Computed values

amorphous InZnO_x (In/Zn = 1/5), O atom (bonded to 4 Zn; 3.97 Å from the defect) at an O vacancy (charge +2; the missing O was bonded to 4 Zn; nearest metals Zn at 2.1 Å, Zn at 2.5 Å, Zn at 2.6 Å, Zn at 2.7 Å and Zn at 3.7 Å) by DFT-r2SCAN (remark: such values missed their lab check; a learned potential made the glass; includes a lasting rearrangement of the glass) => C_Q (e²qQ/h) of ¹⁷O 2.54 MHz, asymmetry parameter η of the electric field gradient tensor 0.51
alpha-quartz SiO2, Mg_Si-C_Si, charge -1, C1 symmetry, local vibrational mode: the highest of 2, mainly a stretch of O-C by DFT-r2SCAN (remark: its lab check passed, but had no case like this) => ¹²C→¹³C isotope shift of the harmonic frequency for the defect's C atom -44.0 1/cm, ¹⁶O → ¹⁸O isotope shift of the harmonic frequency for an O atom 1.22 Å from the defect C atom -31.1 1/cm